Computed values

1. low-density a-InGaZnO4 (ρ = 4.75 g/cm³), Zn atom (bonded to 4 O; 3.88 Å from the defect) at interstitial H (charge +1; as a hydroxyl; nearest metals In at 2.6 Å, In at 2.6 Å, In at 3.0 Å, Ga at 3.0 Å and Zn at 3.3 Å): r2SCAN (remark: not checked against measurements; a learned potential made the glass; without the cell's charged background, about 0.2 eV higher per unit of positive charge; with the core hole its sign may differ) initial-state Zn 1s core-level binding energy shift relative to the Zn average in the defect-free film -0.05 eV, defect-induced initial-state shift in the Zn 1s binding energy of the same atom 0.31 eV